Calculated properties

- non-polar orthorhombic HfO₂ (space group Pbcn) doped with 12.5 cat.% La and charge-balanced by oxygen vacancies on 3.12% of oxygen sites, clamped to the polar phase's (001) plane at -2% biaxial strain, in its own lowest orientation, one quasi-random Hf28La4O62 cell: HSE06 on r2SCAN+rVV10 geometries (remark: not checked against measurements; the polar phase is strongly distorted) energy relative to the polar orthorhombic Pca2_1 film -11.7 meV per formula unit